First-principles data

Task: estimate the v2-sregTM result for dinickel boride (Ni2B) (I4/mcm) (-2% biaxial strain in the (001) plane).
Answer: density of states within about 0.2 eV of the Fermi level 0.557 states/eV per atom

Task: estimate the DFT-PBEsol result for KBiIn2I5Cl (P1) (remark: doubtful).
Answer: electron effective mass 1.25 electron masses

Task: estimate the DFT-HSE06 result for Ta2TiV2N5 (P3m1).
Answer: density of states within about 0.2 eV of the Fermi level 0.202 states/eV per atom

Task: estimate the DFT-HSE06 result for Sr2AuAs (Fm-3m) (on the lattice of Ba2AuAs).
Answer: theoretical smallest direct gap 0.845 eV

Task: estimate the DFT-PBEsol result for PrMn2GeSi (I4mm).
Answer: volume 16.0 Å³ per atom

Q: What does DFT-r2SCAN give for V3Mo (P4/mmm)?
A: The density of states within about 0.2 eV of the Fermi level is 1.423 states/eV per atom, the mean Fermi velocity is 3.814 10⁵ m/s, the Drude plasma energy (mean over directions) is 7.278 eV, the Drude plasma energy (in the basal plane) is 7.124 eV, the Drude plasma energy (along c) is 7.577 eV and the resistivity times mean free path, ρλ (mean over directions) is 4.439 10⁻¹⁶ Ω m².

Q: What does HISS give for BaAgZn2 (R3m)?
A: The volume is 26.6 Å³ per atom.

Q: What does DFT-PBEsol give for WV3S6Te2 (P3m1)?
A: The density of states within about 0.4 eV of the Fermi level is 0.407 states/eV per atom, the spin polarisation near the Fermi level is -33.36 % and the largest spin moment on one atom is 1.001 μB.